Relaxed structures from a DFT study of Ge on Si's site at the Si core of the 90° Shockley partial in SiC (F-43m)

They can include metastable forms and reference structures, such as a clean host or a free molecule. Learned potentials proposed many of the starting structures, and made any amorphous part.

The defect in the dipole's cell (C288GeSi287), relaxed in r2SCAN:
576
Lattice="15.0888 -15.1411 0.0158 16.9147 15.1411 -0.0209 0 0 12.3218" pbc="T T T"
Si 17.457 -12.285 0.012
C 12.054 -10.415 0.01
Si 13.837 -9.779 0.01
C 8.443 -7.88 0.017
C 13.824 -7.884 0.007
Si 15.609 -7.255 0.006
C 15.646 -5.364 0.005
C 20.927 -5.381 0.005
Si 22.7 -4.786 0.022
Si 6.601 -4.694 0.011
Si 17.433 -4.734 0.003
C 22.753 -2.9 0.023
C 27.845 -2.916 0.007
C 6.525 -2.803 0.006
C 17.539 -2.845 0
Si 2.873 -2.195 0.011
Si 14.035 -2.198 0.002
C 2.613 -0.308 0.033
C 14.294 -0.315 0.003
Si 0.809 0.321 0.004
Si 6.04 0.361 0.015
C 16.278 2.211 -0.003
C 27.267 2.158 0.005
Si 18.079 2.843 -0.006
Si 29.043 2.83 -0.006
Si 12.824 2.903 -0.001
C 18.153 4.734 0
C 23.549 4.683 0.028
C 12.869 4.769 0.004
Si 25.351 5.332 0.005
Si 14.63 5.38 0.002
Si 19.95 5.355 0.004
C 9.339 7.245 -0.004
C 14.637 7.257 0.005
C 19.966 7.254 0.002
Si 11.104 7.853 0.019
Si 16.4 7.889 -0.001
Si 21.756 7.888 0.007
C 11.081 9.716 0.047
C 16.363 9.775 -0.004
C 21.731 9.79 -0.004
Si 12.827 10.355 0.005
Si 18.127 10.409 -0.007
C 18.03 12.298 -0.015
Si 14.47 12.908 -0.018
Ge 10.864 0.477 0.123
Si 23.544 2.757 0.065
Si 24.523 -2.323 0.17
C 25.057 -0.499 0.606
Si 8.766 0.507 1.193
C 26.59 -0.493 1.316
C 13.052 -12.935 1.547
C 14.738 -10.407 1.549
C 20.03 -10.367 1.53
Si 16.506 -9.772 1.547
C 11.13 -7.887 1.547
C 16.492 -7.885 1.545
C 21.775 -7.881 1.537
Si 12.931 -7.255 1.548
Si 18.262 -7.251 1.544
Si 23.546 -7.292 1.55
C 12.967 -5.355 1.548
C 18.293 -5.369 1.543
C 7.55 -5.297 1.548
Si 20.067 -4.753 1.545
Si 9.368 -4.661 1.509
Si 14.773 -4.73 1.546
C 20.15 -2.869 1.539
C 14.88 -2.837 1.548
C 9.412 -2.733 1.452
Si 11.347 -2.163 1.536
Si 16.697 -2.204 1.539
C 22.173 -0.381 1.489
C 16.938 -0.318 1.526
Si 18.762 0.311 1.498
Si 30.172 0.312 1.511
C 3.259 2.229 1.534
C 13.645 2.218 1.54
C 18.961 2.2 1.528
C 8.445 2.323 1.468
Si 15.424 2.849 1.54
Si 20.795 2.805 1.533
Si 4.98 2.905 1.517
Si 10.198 2.959 1.527
C 15.495 4.737 1.542
C 20.846 4.71 1.542
C 26.244 4.667 1.539
C 10.215 4.805 1.541
Si 6.696 5.403 1.508
Si 11.988 5.383 1.543
Si 17.274 5.368 1.54
C 17.29 7.259 1.54
C 22.667 7.253 1.549
Si 13.747 7.874 1.546
Si 19.071 7.891 1.54
C 13.713 9.75 1.548
C 19.04 9.787 1.536
Si 15.462 10.395 1.536
Si 20.82 10.431 1.535
C 15.37 12.281 1.524
Si 17.108 12.93 1.524
C 16.886 14.821 1.519
Si 14.813 -12.296 1.55
Si 11.131 -9.804 1.552
Si 7.545 -7.23 1.559
C 23.542 -5.444 1.558
Si 25.291 -4.837 1.625
C 3.824 -2.813 1.556
Si 21.925 -2.272 1.553
Si 26.965 -2.329 1.555
Si 5.609 -2.144 1.569
C 5.333 -0.257 1.615
C 11.778 -0.329 1.636
Si 3.477 0.343 1.565
Si 13.502 0.325 1.563
Si 26.269 2.728 1.552
Si 22.654 5.33 1.567
C 11.988 7.245 1.556
C 25.263 -2.994 1.715
C 24.384 2.108 1.656
Si 23.92 0.233 1.869
C 9.089 -0.276 2.899
Si 8.601 -2.107 3.024
C 29.277 -0.336 3.011
Si 21.342 0.269 3.018
Si 27.401 0.265 2.963
Si 7.575 2.952 3.018
C 7.578 4.804 3.043
C 15.714 -12.927 3.089
Si 17.463 -12.287 3.093
C 12.05 -10.423 3.089
C 17.394 -10.403 3.087
Si 13.834 -9.784 3.088
Si 19.149 -9.76 3.081
C 8.442 -7.884 3.096
C 13.824 -7.889 3.086
C 19.132 -7.888 3.082
Si 15.608 -7.257 3.085
Si 20.895 -7.273 3.08
Si 10.237 -7.232 3.084
C 15.647 -5.367 3.084
C 20.904 -5.416 3.084
C 10.258 -5.304 3.072
Si 22.669 -4.845 3.092
Si 12.084 -4.711 3.09
Si 17.432 -4.736 3.083
Si 6.652 -4.637 3.094
C 22.676 -3.019 3.089
C 27.848 -2.903 3.102
C 12.17 -2.817 3.103
C 17.537 -2.848 3.08
C 6.646 -2.669 3.092
Si 2.866 -2.198 3.089
Si 14.027 -2.193 3.092
Si 19.327 -2.223 3.077
C 2.621 -0.307 3.088
C 14.304 -0.309 3.114
C 19.548 -0.335 3.056
Si 0.821 0.322 3.071
Si 10.867 0.344 3.102
Si 16.108 0.323 3.087
C 11.013 2.236 3.057
C 16.285 2.212 3.077
C 21.658 2.157 3.096
C 27.243 2.164 3.065
C 5.82 2.353 3.069
Si 18.087 2.841 3.073
Si 29.032 2.819 3.061
Si 12.789 2.854 3.075
C 12.845 4.735 3.082
C 18.159 4.735 3.078
C 23.546 4.682 3.129
Si 25.352 5.328 3.087
Si 9.34 5.405 3.075
Si 14.617 5.362 3.081
Si 19.956 5.358 3.082
C 14.628 7.244 3.084
C 9.336 7.256 3.083
C 19.977 7.265 3.08
Si 11.106 7.848 3.102
Si 16.395 7.882 3.08
Si 21.771 7.905 3.085
C 11.09 9.7 3.129
C 16.359 9.77 3.076
C 21.762 9.83 3.076
Si 12.826 10.358 3.094
Si 18.123 10.406 3.074
C 18.025 12.295 3.064
Si 14.465 12.916 3.056
Si 6.01 0.502 3.218
Si 23.533 2.758 3.185
Si 24.357 -2.347 3.267
C 23.845 -0.513 3.731
Si 8.102 0.512 4.255
C 22.306 -0.501 4.404
C 26.733 -0.38 4.548
C 13.037 -12.939 4.622
Si 14.808 -12.302 4.628
C 14.734 -10.411 4.629
C 20.028 -10.363 4.631
Si 11.149 -9.782 4.63
Si 16.503 -9.775 4.627
C 11.141 -7.874 4.623
C 16.489 -7.889 4.626
C 21.777 -7.879 4.621
Si 12.937 -7.252 4.626
Si 18.259 -7.255 4.622
Si 23.545 -7.281 4.638
Si 7.544 -7.232 4.637
C 12.975 -5.358 4.624
C 18.288 -5.376 4.623
C 23.543 -5.427 4.645
C 7.549 -5.301 4.633
Si 20.061 -4.766 4.622
Si 9.365 -4.664 4.624
Si 14.777 -4.732 4.624
C 20.137 -2.893 4.62
C 3.806 -2.832 4.624
C 14.889 -2.843 4.624
C 9.403 -2.735 4.621
Si 21.907 -2.328 4.611
Si 26.959 -2.272 4.632
Si 16.701 -2.205 4.621
Si 5.574 -2.145 4.629
C 16.944 -0.319 4.621
Si 3.416 0.335 4.647
Si 13.439 0.338 4.647
Si 18.745 0.315 4.603
Si 30.152 0.309 4.571
C 3.252 2.229 4.623
C 13.635 2.221 4.62
C 18.949 2.205 4.616
C 8.436 2.322 4.55
Si 15.422 2.846 4.616
Si 20.775 2.82 4.621
Si 26.339 2.807 4.637
Si 4.976 2.91 4.621
Si 10.193 2.902 4.597
C 15.492 4.734 4.62
C 20.839 4.721 4.627
C 26.279 4.712 4.622
C 10.214 4.768 4.608
Si 22.647 5.341 4.649
Si 6.697 5.402 4.594
Si 11.983 5.37 4.625
Si 17.274 5.365 4.619
C 11.986 7.236 4.638
C 17.289 7.255 4.619
C 22.664 7.26 4.63
Si 13.747 7.867 4.626
Si 19.069 7.886 4.62
C 13.715 9.741 4.627
C 19.036 9.78 4.614
Si 15.461 10.396 4.615
Si 20.814 10.421 4.614
C 15.369 12.286 4.602
Si 17.109 12.931 4.602
C 16.888 14.824 4.584
Si 25.3 -4.826 4.683
C 25.278 -2.974 4.74
Si 11.298 -2.158 4.653
C 5.161 -0.283 4.684
C 11.575 -0.272 4.7
C 24.557 2.142 4.741
Si 24.988 0.259 4.954
C 7.824 -0.284 5.963
Si 21.515 0.26 6.048
Si 8.32 -2.138 6.094
C 19.637 -0.338 6.102
C 29.36 -0.34 6.126
Si 27.567 0.263 6.081
C 21.691 2.159 6.137
C 5.872 2.257 6.145
Si 7.586 2.936 6.103
C 7.577 4.791 6.128
Si 9.343 5.388 6.147
C 18.029 12.298 6.146
Si 14.47 12.907 6.143
C 15.707 -12.928 6.171
Si 17.456 -12.286 6.173
C 12.054 -10.415 6.171
C 17.394 -10.398 6.168
Si 13.837 -9.78 6.171
Si 19.146 -9.743 6.163
C 8.443 -7.881 6.178
C 13.825 -7.887 6.168
C 19.136 -7.869 6.164
Si 15.609 -7.256 6.167
Si 20.905 -7.254 6.162
Si 10.242 -7.241 6.165
C 15.647 -5.366 6.166
C 20.927 -5.381 6.166
C 10.273 -5.329 6.151
Si 22.699 -4.785 6.183
Si 6.6 -4.694 6.172
Si 12.093 -4.719 6.162
Si 17.434 -4.735 6.164
C 22.753 -2.899 6.184
C 27.845 -2.917 6.168
C 6.524 -2.803 6.167
C 12.198 -2.827 6.161
C 17.541 -2.846 6.161
Si 2.873 -2.196 6.172
Si 14.037 -2.199 6.163
Si 19.339 -2.221 6.152
C 2.614 -0.309 6.194
C 14.297 -0.315 6.163
Si 0.809 0.321 6.165
Si 16.096 0.322 6.151
Si 6.048 0.362 6.179
C 16.278 2.211 6.158
C 27.267 2.158 6.166
C 11.07 2.346 6.152
Si 18.08 2.843 6.155
Si 23.544 2.757 6.226
Si 29.043 2.829 6.155
Si 12.823 2.898 6.16
C 18.153 4.734 6.161
C 23.549 4.683 6.189
C 12.866 4.764 6.165
Si 25.351 5.332 6.166
Si 14.629 5.377 6.163
Si 19.95 5.355 6.165
C 9.339 7.242 6.157
C 14.635 7.255 6.166
C 19.966 7.254 6.163
Si 11.103 7.852 6.18
Si 16.4 7.888 6.16
Si 21.755 7.888 6.168
C 11.081 9.715 6.208
C 16.362 9.774 6.157
C 21.731 9.79 6.157
Si 12.827 10.355 6.166
Si 18.127 10.409 6.154
Si 24.523 -2.323 6.331
Si 10.913 0.5 6.298
C 25.057 -0.499 6.767
Si 8.812 0.507 7.329
C 26.59 -0.493 7.477
C 9.411 -2.732 7.61
C 8.447 2.32 7.627
C 13.051 -12.936 7.708
Si 14.813 -12.296 7.711
C 14.738 -10.407 7.71
C 20.03 -10.367 7.691
Si 11.131 -9.804 7.713
Si 16.506 -9.772 7.709
C 11.131 -7.887 7.708
C 16.492 -7.886 7.707
C 21.775 -7.881 7.698
Si 12.932 -7.257 7.708
Si 18.262 -7.251 7.705
Si 23.545 -7.291 7.709
Si 7.545 -7.23 7.72
C 12.969 -5.358 7.707
C 18.293 -5.369 7.704
C 23.541 -5.444 7.719
C 7.55 -5.296 7.708
Si 20.067 -4.753 7.706
Si 9.368 -4.661 7.669
Si 14.774 -4.732 7.706
C 20.151 -2.869 7.7
C 3.824 -2.813 7.716
C 14.883 -2.839 7.707
Si 21.925 -2.271 7.714
Si 26.965 -2.329 7.715
Si 11.342 -2.155 7.685
Si 16.699 -2.205 7.699
Si 5.609 -2.144 7.73
C 22.173 -0.381 7.65
C 11.759 -0.302 7.741
C 16.941 -0.318 7.685
Si 3.479 0.343 7.725
Si 13.504 0.327 7.717
Si 18.764 0.311 7.658
Si 30.172 0.311 7.672
C 3.259 2.228 7.694
C 13.647 2.219 7.701
C 18.961 2.2 7.688
Si 26.269 2.728 7.713
Si 15.425 2.849 7.701
Si 20.795 2.805 7.694
Si 4.981 2.904 7.678
Si 10.199 2.948 7.684
C 15.495 4.737 7.702
C 20.846 4.71 7.703
C 26.244 4.667 7.7
C 10.218 4.796 7.698
Si 22.654 5.33 7.728
Si 6.695 5.403 7.668
Si 11.988 5.381 7.705
Si 17.274 5.368 7.701
C 11.988 7.244 7.717
C 17.29 7.259 7.701
C 22.667 7.253 7.71
Si 13.747 7.873 7.708
Si 19.07 7.891 7.701
C 13.713 9.749 7.709
C 19.04 9.787 7.697
Si 15.462 10.395 7.697
Si 20.82 10.431 7.696
C 15.37 12.28 7.685
Si 17.108 12.93 7.684
C 16.885 14.821 7.68
Si 25.291 -4.838 7.785
C 5.335 -0.257 7.775
C 24.384 2.108 7.817
C 25.263 -2.994 7.875
Si 23.921 0.233 8.03
C 9.091 -0.275 9.056
Si 27.401 0.265 9.124
C 12.05 -10.422 9.25
C 17.394 -10.403 9.248
Si 13.834 -9.784 9.249
Si 19.149 -9.76 9.242
C 13.824 -7.889 9.247
C 19.132 -7.888 9.244
Si 15.608 -7.257 9.246
Si 20.895 -7.273 9.241
Si 10.237 -7.231 9.245
C 15.647 -5.367 9.245
C 20.904 -5.416 9.246
C 10.258 -5.303 9.232
Si 12.084 -4.71 9.244
Si 17.432 -4.735 9.244
C 22.676 -3.019 9.25
C 12.171 -2.817 9.249
C 17.537 -2.848 9.241
Si 2.865 -2.198 9.25
Si 14.029 -2.193 9.248
Si 19.327 -2.223 9.238
Si 8.602 -2.103 9.182
C 2.621 -0.307 9.248
C 19.548 -0.335 9.217
C 29.277 -0.336 9.172
Si 0.821 0.322 9.231
Si 10.868 0.344 9.236
Si 16.109 0.323 9.243
Si 21.341 0.269 9.179
C 11.013 2.237 9.22
C 16.286 2.211 9.238
C 27.243 2.164 9.226
C 5.821 2.352 9.229
Si 18.087 2.841 9.234
Si 29.032 2.819 9.222
Si 7.576 2.949 9.175
Si 12.789 2.854 9.236
C 12.845 4.735 9.244
C 18.159 4.735 9.239
C 7.578 4.803 9.202
Si 25.352 5.329 9.248
Si 9.34 5.405 9.231
Si 14.618 5.362 9.242
Si 19.956 5.359 9.243
C 14.628 7.244 9.245
C 9.336 7.257 9.241
C 19.977 7.265 9.241
Si 16.395 7.882 9.241
Si 21.771 7.906 9.246
C 16.359 9.77 9.237
C 21.762 9.83 9.237
Si 18.123 10.406 9.235
C 18.025 12.295 9.225
Si 14.465 12.916 9.217
C 15.714 -12.927 9.25
Si 17.463 -12.287 9.254
C 8.442 -7.883 9.257
Si 22.669 -4.845 9.252
Si 6.652 -4.636 9.255
C 27.848 -2.903 9.263
C 6.646 -2.668 9.253
C 14.307 -0.31 9.266
C 21.658 2.158 9.257
Si 23.533 2.758 9.346
C 23.546 4.683 9.29
Si 11.106 7.848 9.262
C 11.09 9.7 9.29
Si 12.826 10.358 9.255
Si 24.357 -2.347 9.428
Si 6.012 0.501 9.377
C 23.845 -0.513 9.893
Si 8.104 0.514 10.414
C 22.305 -0.501 10.565
C 26.733 -0.38 10.709
Si 30.152 0.309 10.731
C 8.437 2.324 10.71
C 16.888 14.824 10.745
C 13.037 -12.939 10.783
Si 14.808 -12.301 10.789
C 14.734 -10.411 10.79
C 20.028 -10.363 10.791
Si 11.149 -9.781 10.791
Si 16.503 -9.775 10.788
C 11.14 -7.873 10.784
C 16.489 -7.888 10.787
C 21.777 -7.879 10.782
Si 18.259 -7.255 10.784
Si 23.546 -7.281 10.797
Si 7.544 -7.231 10.798
Si 12.936 -7.25 10.786
C 12.973 -5.354 10.783
C 18.288 -5.376 10.785
C 23.544 -5.427 10.805
C 7.55 -5.3 10.794
Si 20.061 -4.767 10.784
Si 25.301 -4.826 10.844
Si 9.366 -4.663 10.784
Si 14.776 -4.731 10.785
C 20.136 -2.893 10.781
C 3.806 -2.832 10.785
C 14.887 -2.842 10.784
C 9.406 -2.733 10.78
Si 21.907 -2.328 10.772
Si 26.959 -2.272 10.793
Si 11.306 -2.165 10.8
Si 16.699 -2.204 10.782
Si 5.574 -2.145 10.789
C 5.158 -0.283 10.841
C 11.615 -0.299 10.798
C 16.94 -0.319 10.782
Si 3.415 0.335 10.807
Si 13.446 0.334 10.8
Si 18.743 0.315 10.764
C 3.252 2.229 10.783
C 13.635 2.219 10.781
C 18.949 2.205 10.777
Si 15.422 2.846 10.777
Si 20.775 2.82 10.782
Si 26.339 2.807 10.798
Si 4.976 2.91 10.781
Si 10.191 2.916 10.753
C 15.493 4.734 10.781
C 20.839 4.721 10.788
C 26.279 4.712 10.783
C 10.212 4.779 10.764
Si 22.647 5.341 10.81
Si 6.697 5.401 10.754
Si 11.983 5.373 10.786
Si 17.274 5.365 10.78
C 11.987 7.238 10.798
C 17.289 7.256 10.78
C 22.664 7.26 10.791
Si 13.747 7.868 10.787
Si 19.069 7.886 10.781
C 13.716 9.742 10.788
C 19.036 9.78 10.774
Si 15.462 10.396 10.776
Si 20.814 10.421 10.775
C 15.369 12.286 10.763
Si 17.109 12.931 10.763
C 25.278 -2.974 10.9
C 24.557 2.142 10.902
Si 24.988 0.259 11.115
C 7.813 -0.282 12.128
Si 21.514 0.26 12.209
Si 27.567 0.264 12.242
C 15.707 -12.927 12.332
C 17.394 -10.398 12.329
Si 19.147 -9.743 12.324
C 19.137 -7.869 12.324
Si 20.906 -7.254 12.322
Si 10.241 -7.24 12.326
C 10.272 -5.328 12.312
Si 12.092 -4.717 12.323
C 12.196 -2.825 12.322
Si 19.338 -2.221 12.314
Si 8.321 -2.138 12.256
C 19.635 -0.338 12.263
C 29.36 -0.339 12.287
Si 16.093 0.323 12.313
C 21.69 2.159 12.298
C 5.871 2.257 12.305
C 11.065 2.401 12.311
Si 7.585 2.936 12.262
C 7.577 4.791 12.289
Si 9.343 5.391 12.307
